Calculated properties

Crystal, System, Functional, Remark, net growth per cycle of copper at a deposition temperature of 300 °C [atoms/nm²], net growth per cycle of copper at a deposition temperature of 400 °C [atoms/nm²]
thermal Cu(dmap)2/O3 ALD process for Cu on Cu(111), "doses: 10 Pa for 2 s then 100 Pa for 10 s, with 5 s purges, dmap: 1-dimethylamino-2-propoxide", a mean-field microkinetic model on r2SCAN+rVV10//rev-vdW-DF2 (worse than guessing on published processes), "this model missed its lab check; deposition by the precursor itself is probably false at low temperatures; the growth of metal is probably false, as such processes give oxides; the precursor already loosens a ligand as it lands; the model has no sink for the precursor's carbon, so any that stays limits growth; saturation is unsure, as dense layers rebuild the surface; unlimited, CVD-like growth from an endless supply of gas, with solid C favoured", 77000, 120000